Computed values

Si: silicon with 1 Pd and 2 H added, and 1 Si removed, in charge state −1, structure e3d7f9 by PBEsol -> energy relative to the starting structure -1.94 eV